Crystal & Space group & Case & Functional & Bader charge of Ti (in the lowest state) [e] & Magnetic moment of Ti (in the lowest state) [μB] & Relaxation volume (in the lowest state) [Å³] & Shortest Ti-B distance (in the lowest state) [Å] \\
\hline
NbB$_{2}$ & P6/mmm & interstitial Ti diffusion & DFT (r2SCAN) & 0.96 & 0 & 24.2 & 2.00 \\